Simulation summary

Crystal & System & Functional & Remark & E(slab with both reactants co-adsorbed) − E(slab) − ΣE(isolated molecules) [eV] & E_rxn (non-interacting products minus non-interacting reactants) [eV] & Reaction energy ΔE at the most favourable site found (isolated reactants to isolated products) [eV] & ΔE_rxn from isolated reactants to adsorbed products (before desorption) [eV] \\
\hline
α-cristobalite SiO₂ cut along the (101) plane and hydroxylated to 4.9 Q³ Si–OH groups per nm² & etch step (*O)3Si(NH2) + HF(g) + H2O(g) → (*O)2SiF(NH2) + *OH + H2O(g) (HF breaking the Si-O back bond, with H2O as the proton's relay), A_cell = 1.63 nm² & RPBE//r2SCAN+rVV10 & not checked against measurements & -0.71 & 0.87 & -0.12 & 0.64 \\